First-principles data

1. mercury monoxide (P63mc): HSE06+D3(BJ) (remark: doubtful: it includes the strain energy of another functional's geometry) energy relative to the Pnma phase 138.1 meV atom⁻¹